Computed values

With PBEsol, we obtain for CaLa2Zn in P4/mmm (-0.8% biaxial strain in the (100) plane) a frequency of the lowest Γ-point optical mode (negative values denote imaginary frequencies) of 75.02 1/cm.

With r²SCAN, we obtain for Li2TlPO4 in I-42m a frequency of the lowest Γ-point optical mode (negative values denote imaginary frequencies) of 52.92 1/cm, an average electronic part of the relative permittivity of 3.452, an orientationally averaged refractive index in the long-wavelength limit of 1.858 and a double refraction (n$_e$ − n$_o$) of -0.019.

Calculations on trigonal C1 V1 W1 in P31m with PET-OMAD-S (machine-learned potential) yield a frequency of the lowest Γ-point optical mode (negative values denote imaginary frequencies) of 127.9 1/cm.

With PBEsol, we obtain for cubic Au1 In2 in Fm$\bar{3}$m (+1.5% uniaxial strain along [110], other dimensions held) a frequency of the lowest Γ-point optical mode (negative values denote imaginary frequencies) of 111.3 1/cm.